First-principles data

Calculations on an interstitial gold atom in 4H-SiC (4H polytype, charge 0, spin 1/2, about C1 symmetry, nucleus: Au with 3 C at 1.98 to 2.41 Å and 4 Si at 2.15 to 2.58 Å, part of the defect, 2.15 Å from the atom with the most spin) with r²SCAN on HSE06 geometries (remark: transition-metal guests' couplings missed their lab check; this charge is never the stable one) yield an isotropic hyperfine parameter a for ¹⁹⁷Au of 1.36 MHz and a ¹⁹⁷Au hyperfine anisotropy parameter (A∥ − a_iso)/2 of 1.53 MHz. With PBEsol on HSE06 geometries, we obtain for an interstitial chromium atom complexed with substitutional gold in Si (charge -1, spin 2, about Cs symmetry, nucleus: Au with 4 Si at 2.32 to 2.48 Å and 1 Cr at 2.59 Å, part of the defect, 2.59 Å from the atom with the most spin) (remark: transition-metal guests' couplings missed their lab check; not a gapped ground state in this method; sensitive to the k-mesh; rough, as it's sensitive to the k-mesh) an isotropic hyperfine parameter a for ¹⁹⁷Au of 13.8 MHz and a ¹⁹⁷Au hyperfine anisotropy parameter (A∥ − a_iso)/2 of -1.20 MHz. Calculations on an interstitial gold atom in alpha-Al₂O₃ (space group No. 167) (charge 0, spin 1/2, about C1 symmetry, nucleus: Au with 3 O at 2.13 to 2.23 Å and 4 Al at 2.28 to 2.41 Å, part of the defect and with the most spin) with DD-PBE0 on HSE06 geometries (remark: transition-metal guests' couplings missed their lab check; this charge is never the stable one) yield an isotropic hyperfine parameter a for ¹⁹⁷Au of 1886 MHz and a ¹⁹⁷Au hyperfine anisotropy parameter (A∥ − a_iso)/2 of 2.73 MHz.